Calculations on the band of the C-H stretch of CH bonded to two C and two Mo (4 modes per cell) at the reacting site before the step C5H5* + H* → CpH (earlier: CpH dissociates at a bond to H) on bare Mo(110) (1.1 nm² cell) with rev-vdW-DF2 (remark: not checked against measurements) yield an IR band intensity per simulation cell (electric field along the surface normal) of 1.0 km/mol. Calculations on a surface O atom (bonded to H and Si, and to Al of the adsorbate; level with the adsorbate-free surface's top heavy atom) beside the adsorbed product of the step O-AlMe(OiPr)* → O-AlHMe* + Me2C=O (earlier: AlMe2(OiPr) monomer binds at O-H and loses Me as CH4) on α-cristobalite SiO₂(101) surface with 4.9 single silanol groups per nm² (surface concentration Γ = 0.61 nm⁻²) with r2SCAN on r2SCAN+rVV10 geometries (remark: the product may have lower forms) yield a ground-state QTAIM charge of O of -1.57 e and a final-state partial charge on O from Bader analysis, including the charge of the core hole of -0.97 e. With transition-state theory on r2SCAN+rVV10, we obtain for a single Rh adatom on W(100) (remark: this method missed its lab check on barriers; the slab's magnetism may be an artefact) a hopping rate per path in the second easiest direction at 25 °C of 4.5e-08 s⁻¹, a hopping rate per path in the second easiest direction at 100 °C of 0.00039 s⁻¹, a hopping rate per path in the second easiest direction at 250 °C of 12 s⁻¹ and a hopping rate per path in the second easiest direction at 400 °C of 3800 s⁻¹. Calculations on an In atom (bonded to 6 O; 3.88 Å from the defect) at an O vacancy holding one H (charge -1; as H on metal; the missing O was bonded to 2 In and 1 Ga; nearest metals In at 2.0 Å, In at 2.1 Å, Ga at 2.1 Å, Zn at 2.7 Å and Zn at 3.2 Å) in amorphous oxide with a metal composition of In:Ga:Zn = 2:1:1 with DFT-r2SCAN (remark: such values missed their lab check, which had only other elements; a learned potential made the glass; it may ionize in a larger cell; metals trap two of the electrons, and in HSE06 such forms are almost never as stable as charge +1) yield a ¹¹⁵In nuclear quadrupole coupling constant (C_Q) of -198 MHz and an asymmetry parameter of the nuclear quadrupole interaction of 0.65. With DFT-r2SCAN, we obtain for an O atom (bonded to 3 Ga; 2.92 Å from the defect) at interstitial H (charge -1; as a hydroxyl; nearest metals Ga at 2.5 Å, Ga at 2.7 Å, Ga at 3.1 Å, Ga at 3.3 Å and Ga at 3.3 Å) in amorphous ternary oxide containing gallium and zinc in a mole ratio of 2 to 1 (remark: not checked against measurements; a learned potential made the glass; metals trap two of the electrons; includes a lasting rearrangement of the glass; without the cell's charged background, about 0.2 eV higher per unit of positive charge; with the core hole its sign may differ) an O 1s binding energy shift without final-state effects, relative to the O average in the defect-free film of -0.25 eV and a ΔE_B(O 1s, initial state) with respect to the same site in the defect-free cell of -0.23 eV. Calculations on an In atom (bonded to 6 O at 2.11 to 2.36 Å) in amorphous oxide with a metal composition of In:Ga:Zn = 3:1:1 (defect-free quenched configuration #5) with DFT-r2SCAN (remark: such values missed their lab check, which had only other elements; a learned potential made the glass; the sign means little, as η is near 1) yield a ¹¹⁵In nuclear quadrupole coupling constant (C_Q) of 157 MHz and an asymmetry parameter of the nuclear quadrupole interaction of 0.92. Calculations on the rearranged defect originating from C_Al in Al₂Ti (Cmmm) (initial site: Al, Wyckoff 2b, setting with a shorter than b) with DFT-PBEsol (remark: not checked against measurements; a host atom left its site as it relaxed) yield a relative formation energy of C (most stable site = 0) under extreme Al-rich conditions, at which a native defect forms at no energy cost of 1.94 eV, a relative formation energy of C (most stable site = 0) under extreme Ti-rich conditions, at which a native defect forms at no energy cost of 1.20 eV and an E_f − E_f,min for C sites at mid-range chemical potentials of 1.57 eV. Calculations on O interstitial in 2:3:1 (In:Ga:Zn) amorphous In-Ga-Zn oxide (where at net charge 0 the defect is a peroxide dumbbell, its two O ends bound to In at 2.11/2.17 Å and 2.12/2.12 Å respectively) with DD-PBE0 (remark: a learned potential made the glass; not checked against measurements, and a related check on crystals missed; a single hole may be bound too weakly; one site in one model; includes a lasting rearrangement of the glass; a lower form of another sort isn't counted) yield a (1-/2-) thermodynamic transition level below the conduction band edge of 2.04 eV and a (1-/2-) thermodynamic transition level above the valence band edge of 1.48 eV.